DFT results

Within PBE, substitutional Ta on the W site in Hf2Nb3WN6 [P3m1] (1-in-4 replacement) is found to have a substitution energy of -2.70 eV.
Substitutional Ta on the Sc site in ScHf5 [P-62m] (1-in-6 replacement) was studied in PET-MAD-S 1.6 (machine-learned potential), where its substitution energy equals 0.61 eV.
Substitutional Cl on the O site in rutile ruthenium dioxide (1-in-16 replacement) was studied in r2SCAN, where its substitution energy equals 2.49 eV.
Within PBE, substitutional vanadium on the Mo site in TaMoS4 [P-6m2] (-1.2% (0001) epitaxial strain, dopant fraction 1/4) (remark: doubtful: it includes the strain energy of another functional's geometry) is found to have a substitution energy of 0.06 eV.